First-principles data

PBE0-D3(BJ)//ωB97X-D3(BJ) run on the gas-phase dissociative ionization e⁻ + GaHEt → GaEt + H⁺ + 2 e⁻ (remark: not checked against measurements) finished: thermochemical threshold at 0 K = 15.30 eV
DFT-r2SCAN run on O vacancy defect near the interface of an amorphous Al₂O₃ film with a β-Ga₂O₃(2̄01) substrate, 1.4 Å into the amorphous Al2O3 from interface 1, total charge +1, reaction: H in the O vacancy → the vacancy + H on a nearby anion (remark: one path at one site in one model; the products have a lower arrangement; not checked against measurements) finished: backward barrier = 0.82 eV, total-energy change from initial to final state = 2.08 eV
r2SCAN+rVV10 run on β-Si3N4(0001) with 6.0 F and 6.0 NH per nm², after adsorbing 5.3 HF per nm², 1.50 nm² cell (remark: a rebuilt layer, which a real surface needn't reach) finished: energy of the highest occupied electronic state in the slab's upper half, with the vacuum level at zero = -6.07 eV, conduction band minimum of the slab's upper half relative to vacuum = -0.94 eV
transition-state theory on r2SCAN+rVV10 run on Si(100)-(2×1) with Cl-Si-Si-Cl surface dimers (one Cl per dimer atom), reaction Ru(dmbd)(CO)3 → Ru(dmbd)(CO)2* + CO (Ru(dmbd)(CO)3 = tricarbonyl(2,3-dimethylbutadiene)ruthenium), 10 Pa gas pressure, 1.18 nm² cell (remark: not checked against measurements) finished: Arrhenius activation energy of the gaseous product's desorption step, 250 °C = 0.08 eV, log10 A (s⁻¹) for desorption of the gaseous product at 250 °C = 13.5, base-10 logarithm of the product desorption rate constant in s⁻¹ at 250 °C = 12.7
ωB97M-V//ωB97X-D3(BJ) run on gas-phase dissociation Si2Me6⁺ → SiMe3⁺ + SiMe3 (remark: not checked against measurements) finished: ΔE_diss(0 K) = 1.75 eV
DFT-PBEsol run on 4-atom Ru cluster on the Rh(111) surface, unreacted with the surface (remark: the same calculation in r2SCAN+rVV10 missed its lab check; its magnetic state differs between methods) finished: energy of the heaped or upright form less the flat-lying form = 1.37 eV
r2SCAN+rVV10 run on In-doped wurtzite AlN with In on 8.33% of cation sites, fully relaxed, single Al₄₄In₄N₄₈ SQS finished: V per cation = 21.48 Å^3, c-to-a ratio = 1.605, mean wurtzite internal parameter u = 0.3812
ωB97M-V//PBE0-D3(BJ) run on gas-phase reaction Ni(CO)3(py) → Ni(CO)2(py) + CO, py: pyridine (remark: this method missed its lab check; unsure, as CCSD(T) disagrees) finished: bond dissociation enthalpy at 298 K = 90.1 kJ/mol, Gibbs free energy of reaction at 298 K and 1 bar = 49 kJ/mol, Gibbs free energy of reaction at 500 K and 1 bar = 21 kJ/mol, Gibbs free energy of reaction at 700 K and 1 bar = -8 kJ/mol
DFT-r2SCAN run on wurtzite-type AlN with zinc substituted on 33.3% and vanadium on 16.7% of the cation sites, 0 GPa, one Al₂₄Zn₁₆V₈N₄₈ quasirandom supercell, spatially uniform +P to −P switching through P6_3/mmc (remark: the same calculation in r2SCAN+rVV10 missed its lab check; real films switch at far lower fields) finished: intrinsic coercive field from the maximum slope of the switching path, forward = 21.3 MV/cm, intrinsic coercive field from the maximum slope of the switching path, backward = 21.5 MV/cm
DFT-PBEsol run on N at the Σ9 (221)[1-10] symmetric tilt grain boundary in bcc Mo, 1.12 solute atoms per nm² (remark: the same calculation in r2SCAN missed its lab check) finished: segregation energy at the most favorable segregation site, referenced to the lowest-energy bulk Mo site (negative means segregation is favorable) = -2.35 eV
harmonic transition-state theory on rev-vdW-DF2 run on reaction NH₃* + I* → NH₂* + HI* on the N/Ti-terminated TiN(100) surface (remark: this method missed its lab check on barriers) finished: log10 of the reverse reaction rate per site in s⁻¹ at unit coverages and 300 °C = 12.7
ωB97M-V//ωB97X-D3(BJ) run on gas-phase dissociative electron attachment e⁻ + RuCpMe(CO)2 → RuCpMe(CO)⁻ + CO (remark: not checked against measurements) finished: thermochemical threshold at 0 K = 0.65 eV
ωB97M-V//ωB97X-D3(BJ) run on gaseous Cl2O, name: dichlorine monoxide finished: O 2p AO contribution to the excess-electron MO (highly stretched anion) = 68 %, Cl 3p AO contribution to the excess-electron MO (highly stretched anion) = 30 %, root-mean-square radius of the extra electron's orbital in the much stretched anion = 1.4 Å
DD-PBE0 run on one added water molecule (whole or as two hydroxyls) in amorphous In-Ga oxide (In:Ga = 2:1), at a site beside a void where it rests at charge 0 as two hydroxyls, with O bonded to In at 2.16 Å, In at 2.20 Å, In at 2.46 Å, and O bonded to Ga at 2.07 Å, Ga at 2.09 Å, In at 2.38 Å (remark: a learned potential made the glass; not checked against measurements, and a related check on crystals missed; one site in one model) finished: dissociation energy ΔE_diss (intact molecule → two hydroxyls) = -0.81 eV
LAK on r2SCAN geometries run on amorphous In-Ga oxide (In:Ga = 1:2), Ga atom (bonded to 5 O at 1.89 to 2.03 Å), defect-free, quenched sample 1 (remark: such values missed their lab check; a learned potential made the glass) finished: nuclear quadrupole coupling constant C_Q of ⁷¹Ga = 9.7 MHz
ωB97M-V//r2SCAN+rVV10 run on (100)-oriented HfF₄ surface, reaction Hf* + F* + Sn(acac)2(g) → Hf(acac)* + SnF(acac)(g) at a top Hf atom (originally bonded to 6 F), cell area 1.52 nm² (remark: not checked against measurements) finished: ΔE of ligand uptake = -1.50 eV
ωB97M-V/SMD//B3LYP-D4 run on acid hydrolysis of the Si–O bond in the SiO₂ cluster model SiF₃-OSi(OH)F₂ by aqueous H₃O⁺, 1 M etchant, 3 more waters treated explicitly, associative channel, distinct from the lowest-lying path found (remark: this method missed its lab check; probably too high, as the hydronium must stay beside the bond) finished: Gibbs free energy barrier at 25 °C (largest rise from the reactants or any preceding minimum) = 73.3 kJ/mol
RPBE ΔSCF on r2SCAN+rVV10 geometries run on 0.25 ML O(hcp)/Ru(0001)-(2×2), Hf atom (in Cl3Hf; bonded to 3 Cl, and to O and Ru of the surface) of the adsorbed product of the step HfCl4 → HfCl3* + Cl*, adsorbate coverage of 0.99 per nm² (remark: not checked against measurements; the product may have lower forms; less sure for a transition metal in a compound) finished: shift in Hf 4f7/2 core ionisation energy (binding energy plus adsorbate-free surface work function) relative to hafnium attached to 4 Cl in HfCl₄ gas = -3.41 eV
RPBE on rescaled rev-vdW-DF2 geometries run on subsurface B interstitial at the Si-terminated TaSi₂(101̄2) surface, 1.0 B atoms/nm², lowest-energy site 2.15–4.3 Å below the surface (remark: the same calculation in rev-vdW-DF2 missed its lab check on pure metals) finished: reaction energy ΔE for BH₃(g) → absorbed B + 3/2 H₂(g) (ΔE < 0 exothermic) = -0.03 eV, energy relative to the B adatom = 0.69 eV
r2SCAN ΔSCF run on rutile SnO₂ [P4₂/mnm], As_Sn, charge +1, atom: O with 1 As at 1.88 Å and 2 Sn at 2.13 to 2.15 Å, 1.9 Å from the defect (remark: such values missed their lab check) finished: ΔBE(O 1s) vs. defect-free bulk = 0.72 eV, initial-state term of ΔE_B(O 1s) (defective minus perfect crystal) = 0.86 eV, core-hole screening component of the oxygen 1s XPS chemical shift vs. the defect-free crystal = -0.14 eV
r2SCAN+rVV10 run on Hf-doped wurtzite AlN with Hf on 6.25% of cation sites and charge-compensating vacancies on 2.08% of cation sites, fully relaxed, single Al₄₄Hf₃N₄₈ SQS (remark: this method missed its lab check) finished: ion-clamped dielectric constant perpendicular to c = 4.40, ε_∞,∥ = 4.60
ωB97X-D3(BJ) run on transition state for conversion of AlH(CH₃)₂ and H₂O₂ into Al(CH₃)₂(OOH) and H₂ by homogeneous vapor-phase protonolysis, along the singlet reaction coordinate finished: length of the forming H–H bond = 1.09 angstrom, Mayer bond order of the forming H-H bond = 0.40
DFT-HSE06 run on corundum (Al₂O₃), C_O–N_O complex, charge +2, spin 1/2, about C1 symmetry, nucleus: Al with 4 O at 1.78 to 2.06 Å, 1 N at 1.97 Å and 1 C at 2.14 Å, 2.14 Å from the atom with the most spin finished: quadrupole coupling constant C_Q(²⁷Al) = -7.58 MHz, quadrupole asymmetry parameter = 0.66, net spin within the atom's Voronoi cell = 0.038 electrons, atomic p spin population ρ_p (PAW sphere) = 0.007 electrons, d-projected spin magnetization within the atom's PAW sphere = 0.010 electrons
RPBE//PBE0-D3(BJ) run on gas-phase reaction iPr-dad → CH3CH(CH3)NCHCHN + CH3CHCH3, iPr-dad: 1,4-diisopropyl-1,4-diazabutadiene (remark: not checked against measurements) finished: ΔH_r(T = 298 K) = 267.9 kJ/mol